{"compound": "CaTm2HfS6 (calcium thulium hafnium sulfide)", "space_group": "No. 146", "method": "r²SCAN", "weighted surface energy of the Wulff shape [J/m2]": 0.62, "area fraction of the dominant facet family in the Wulff shape [%]": 62, "equilibrium crystal shape (ECS) flatness": 1.36, "elongation of the Wulff polyhedron": 1, "sphericity Ψ of the equilibrium particle shape": 0.87, "E_f of a 5 nm nanoparticle [eV per atom]": -2.066}
{"compound": "GaTa2C MAX phase", "method": "r²SCAN", "weighted surface energy of the Wulff shape [J/m2]": 2.40, "area fraction of the dominant facet family in the Wulff shape [%]": 51, "equilibrium crystal shape (ECS) flatness": 1, "elongation of the Wulff polyhedron": 1.15, "sphericity Ψ of the equilibrium particle shape": 0.93, "E_f of a 5 nm nanoparticle [eV per atom]": -0.305}